DFT results

## O-site N near the a-HfO₂/a-InGaZn₄O₇ interface, a-InGaZn₄O₇ side, 2.9 Å from interface 2, local coordination 1 Ga + 3 Zn
HISS results
remark: one site in one model; the glass itself may hold the carrier; includes a wider rearrangement of the stack; not converged with the cell's size; its depth differs with its charge; the same calculation in HSE06 missed its lab check
thermodynamic transition level ε(+4/+3) relative to the valence band maximum of amorphous InGaZn₄O₇: 2.54 eV
thermodynamic transition level ε(+3/-1) relative to the valence band maximum of amorphous InGaZn₄O₇: 2.69 eV

## interstitial gallium near the interface between amorphous Al₂O₃ and the underlying amorphous InGaZn₄O₇, depth 0.2 Å in amorphous Al₂O₃ measured from interface 1, bonds to 4 O in the +3 charge state and to 3 O and 2 Zn in the +1 state
HSE06 hybrid DFT results
remark: one site in one model; a metastable level; not converged with the cell's size; this method missed its lab check
thermodynamic transition level ε(+2/+1) relative to the valence band maximum of amorphous InGaZn₄O₇: 1.89 eV
EC − Et (+2/+1, a-InGaZn₄O₇): 0.59 eV
thermodynamic transition level ε(+2/+1) relative to the valence band maximum of amorphous Al₂O₃: 1.75 eV
EC − Et (+2/+1, a-Al₂O₃): 3.69 eV